Calculated properties

Q: What does r2SCAN+rVV10 give for adsorbed HBr on Si(111):OH with every surface Si site bearing one OH (not dissociated, surface concentration 0.87E14 cm-2) (remark: an idealized termination; at best metastable, as a reacted form is lower in r2SCAN+rVV10)?
A: The net Bader charge on the adsorbate is 0.02 e and the vacuum level shift on adsorption is -0.20 eV.

Q: What does rev-vdW-DF2 give for O3* on Rh(211) at an EtCp precoverage of 1.7 nm⁻² (supercell area of 1.78 nm²) (remark: includes a transfer of charge that depends on the cell, and is probably overstated; an adsorbed state may be short-lived; only a state on top of the layer, and a chemisorbed one may have been missed; it may split as it lands)?
A: The net Bader charge on the adsorbate is -0.48 e, the work function change on adsorption is 0.79 eV and the highest harmonic wavenumber of the adsorbate is 1035 cm-1.

Task: estimate the rev-vdW-DF2 result for MoO2Br2 adsorbed on the Cl-precovered (8.1 nm⁻²), Si-terminated (112) surface of tetragonal MoSi2 (supercell area of 1.24 nm²) (remark: the surface itself rearranges; an adsorbed state may be short-lived; the layer has a lower arrangement that the search missed; may include a further rebuilding of the surface).
Answer: net Bader charge on the adsorbate -0.63 e, work function change on adsorption 0.05 eV and highest harmonic wavenumber of the adsorbate 997 cm-1

Task: estimate the rev-vdW-DF2 result for Al(Me-amd) adsorbed on Al/Cu-terminated θ-CuAl2(101) (Me-amd: N,N'-dimethylacetamidinate).
Answer: net Bader charge on the adsorbate -0.09 e, work function change on adsorption (one adsorbate per 1.41 nm²) -1.07 eV and highest harmonic wavenumber of the adsorbate 3088 cm-1

Q: What does r2SCAN+rVV10 give for Ta(NtBu)(NEt2)3 adsorbed on Si0.5Ge0.5(100)-(2×1), with one Cl on each dimer atom (not dissociated, surface concentration 0.41E14 cm-2) (remark: the gap nearly closes, so it's sensitive to the cell and method; one random arrangement of the alloy)?
A: The net Bader charge on the adsorbate is 0.03 e and the vacuum level shift on adsorption is -0.14 eV.

Task: estimate the rev-vdW-DF2 result for cyclo[CH2CH2CH2CHCHCH](ads) on RuAl(110), Al/Ru-terminated.
Answer: net Bader charge on the adsorbate -0.41 e, work function change on adsorption (one adsorbate per 1.01 nm²) -0.79 eV and highest harmonic wavenumber of the adsorbate 3014 cm-1

Q: What does rev-vdW-DF2 give for the CO adsorbate on the NiAl(110) slab with mixed Al–Ni termination and a pre-existing adlayer of 4.3 Al(CH3) units per nm² (supercell area of 0.94 nm²)?
A: The net Bader charge on the adsorbate is -0.31 e, the work function change on adsorption is 0.09 eV and the highest harmonic wavenumber of the adsorbate is 1940 cm-1.

Task: estimate the rev-vdW-DF2 result for CH3 adsorbed on the Si-terminated NbSi2(10-12) surface pre-covered by 9.8 C nm⁻² (supercell area of 1.53 nm²) (remark: the surface itself rearranges; the layer rearranges into a lower form than its reference; the layer has a lower arrangement that the search missed; the search may have missed a lower arrangement of the layer; may include a further rebuilding of the surface; the layer is metastable).
Answer: net Bader charge on the adsorbate -0.62 e, work function change on adsorption -0.09 eV and highest harmonic wavenumber of the adsorbate 3025 cm-1

Task: estimate the r2SCAN+rVV10 result for W(NtBu)2(NMe2)2 adsorbed on bare Pt(111) (not dissociated, surface concentration 0.60E14 cm-2).
Answer: net Bader charge on the adsorbate 0.52 e and work function change on adsorption -1.81 eV

Q: What does rev-vdW-DF2 give for HI adsorbed on Ru(0001) with an Cl precoverage of 6.9 nm⁻² (supercell area of 1.02 nm²)?
A: The net Bader charge on the adsorbate is 0.22 e, the work function change on adsorption is -0.40 eV and the highest harmonic wavenumber of the adsorbate is 2066 cm-1.

Q: What does rev-vdW-DF2 give for SiH3SiHSiH3 on the Co/Si-terminated (100) facet of CoSi after preadsorption of 1.9 Cp rings per nm² (supercell area of 1.56 nm²)?
A: The net Bader charge on the adsorbate is -0.05 e, the work function change on adsorption is 0.15 eV and the highest harmonic wavenumber of the adsorbate is 2108 cm-1.

Task: estimate the rev-vdW-DF2 result for AlCpCl adsorbed on Al-terminated D023-ZrAl3(110).
Answer: net Bader charge on the adsorbate -0.73 e, work function change on adsorption (one adsorbate per 1.47 nm²) -0.19 eV and highest harmonic wavenumber of the adsorbate 3134 cm-1